Simulation summary

With r²SCAN+rVV10//rev-vdW-DF2, we obtain for the surface reaction HI* + Cl* → HCl* + I* on the Ru(0001) surface (remark: the same calculation in rev-vdW-DF2 missed its lab check; a lower minimum lies just before the saddle) a barrier height from the separately adsorbed reactants of 0.00 eV.

Calculations on the Langmuir–Hinshelwood step MoCl5* + AlH3* → AlH3Cl* + MoCl4* on Mo(110) with r²SCAN+rVV10//rev-vdW-DF2 (remark: the same calculation in rev-vdW-DF2 missed its lab check; only an estimate, as no saddle converged) yield a barrier height from the separately adsorbed reactants of 0.63 eV.